Computed values

SOGGA run on barium platinum silver nitride (Ba2PtAgN) in P4/mmm, #123 finished: volume per atom = 24.5 Å³/atom
r2SCAN run on ZnBaOSe in P6_3mc, #186 finished: volume per atom = 23.0 Å³/atom
AM05 run on iridium lead germanide (Ir2PbGe) in P-6m2, #187 finished: volume per atom = 18.3 Å³/atom
HSE12 run on CuF3 (copper trifluoride) in R-3c, #167 (remark: doubtful) finished: volume per atom = 12.9 Å³/atom
SevenNet-l3i5 (machine-learned potential) run on iron aluminum silicide (FeAl2Si) in P6_3/mmc, #194 finished: volume per atom = 13.5 Å³/atom
r²SCAN+SOC run on Ti6InSn intermetallic in P-6m2, #187 finished: volume per atom = 17.9 Å³/atom
PET-OMat-S (machine-learned potential) run on barium strontium copper antimonide (BaSr3Cu4Sb4) in C2/m, #12 finished: volume per atom = 27.2 Å³/atom
PBEsol run on indium gallium nitride (InGa3N4) in Pmm2, #25, at 4 gigapascals finished: volume per atom = 12.0 Å³/atom
vdW-DF-cx run on La2Na2SSe3 in P3m1, #156 finished: volume per atom = 28.1 Å³/atom
PET-OMat-S (machine-learned potential) run on Rh2In3 intermetallic in P-3m1, #164, at 8 gigapascals finished: volume per atom = 18.5 Å³/atom
rVV10 run on TiSeTe in P6_3mc, #186 finished: volume per atom = 25.9 Å³/atom
HSE06 run on BaMgAu2Zn intermetallic in F222, #22 finished: volume per atom = 24.4 Å³/atom